Computed values

At the PBEsol level, CaLaAlO<sub>4</sub> (space group I4mm) shows a hole eff. mass (directional harmonic avg.) of 1.410 m₀, a shear modulus (VRH average) of 91.53 GPa, a Hill-averaged Young's modulus of 232.3 GPa, a C11 of 281.2 GPa and a C12 of 93.73 GPa.
According to mBJ, KNbSe<sub>3</sub> (space group R3m) has a hole eff. mass (directional harmonic avg.) of 0.591 m₀.
According to WC, ScNbO4 (space group P-4m2) has a hole eff. mass (directional harmonic avg.) of 1.410 m₀.
According to PBE, zinc silicate-II (+0.75% equibiaxial strain in (001)) (remark: doubtful) has a hole eff. mass (directional harmonic avg.) of 2.977 m₀.
At the PBE+D3(BJ) level, Na<sub>2</sub>HOI (space group Pnma) (remark: doubtful) shows a hole eff. mass (directional harmonic avg.) of 2.786 m₀.
According to PBEsol, KY<sub>2</sub>CuS<sub>4</sub> (space group Cmcm) has a hole eff. mass (directional harmonic avg.) of 0.639 m₀.
At the BLYP level, ordered Sn<sub>0.2</sub>Si<sub>0.8</sub>C (space group I-4m2) (remark: doubtful) shows a hole eff. mass (directional harmonic avg.) of 0.569 m₀.
According to RPBE, ordered AlTa<sub>0.5</sub>Nb<sub>0.5</sub>S<sub>4</sub> (space group C2) (remark: doubtful) has a hole eff. mass (directional harmonic avg.) of 1.106 m₀.
At the PBE+D3(BJ) level, ZrPtS<sub>4</sub> (space group P2/m) shows a hole eff. mass (directional harmonic avg.) of 0.529 m₀, a shear modulus (VRH average) of 25.69 GPa, a Hill-averaged Young's modulus of 63.95 GPa and a Poisson's ratio (Hill) of 0.245.
At the r²SCAN+D3(BJ) level, ordered In<sub>0.5</sub>Ga<sub>0.5</sub>S (space group P-6m2) shows a hole eff. mass (directional harmonic avg.) of 0.465 m₀.
At the PBEsol level, Cd<sub>3</sub>Mg<sub>4</sub>O<sub>7</sub> (space group Imm2) (+0.5% strain applied along the [010] axis) shows a hole eff. mass (directional harmonic avg.) of 1.453 m₀, an elastic strain energy of 0.082 meV/atom and a σ (uniaxial, tension positive) of 0.448 GPa.
At the PBE level, ordered CdS<sub>0.75</sub>Se<sub>0.25</sub> (space group P3m1) (-1.5% equibiaxial strain in (0001)) shows a hole eff. mass (directional harmonic avg.) of 0.312 m₀, an elastic strain energy of 3.773 meV/atom and an average in-plane stress (tensile positive) of -1.334 GPa.